With HSE06 on r2SCAN+rVV10 geometries, we obtain for a free-standing (001) slab of monoclinic (P21/c) HfO2 with 6 cation layers (O adatoms bound as peroxide, 2 per 26 Å² on each surface) (remark: not checked against measurements) an E_surf (mean of both faces, relative to the crystal and free O2 at 0 K) of 2.17 J m⁻², an energy with respect to the bulk monoclinic (P21/c) phase and isolated O2 at 0 K of 594.3 meV per cation, an adsorption energy per O atom as peroxide, relative to the bare film and O2 (negative if favorable) of 0.456 eV, an abs. face-to-face vacuum-level offset of 0.00 eV and an ionization energy shift with respect to the bare film (referenced to the bulk band edge, average of both faces) of 1.21 eV. With PBEsol on r2SCAN+rVV10 geometries, we obtain for a free-standing (-101) slab of monoclinic (P21/c) ZrO2 with 7 cation layers (no adsorbates) (remark: not checked against measurements) an E_surf (mean of both faces) of 1.33 J m⁻², a total energy relative to the bulk m-phase (P21/c) of 418.5 meV per cation and an abs. face-to-face vacuum-level offset of 0.00 eV.